1. perovskite GdTiO3, (100) surface, 8.4 Å slab: r²SCAN magnetic moment 1.60 μB/atom
2. potassium manganese fluoride, film with its surfaces parallel to the (100) planes, ≈9 Å thick, F → Cl substitution at the outermost F sites: r²SCAN magnetic moment 1.00 μB/atom
3. Ti4MnBi2 [I4/mcm, tetragonal], (100) surface, 10.4 Å slab: rMS-RPBEl magnetic moment 0.14 μB/atom
4. Pd3Ni4 [R3m]: GGA-PBEsol magnetic moment 0.54 μB/atom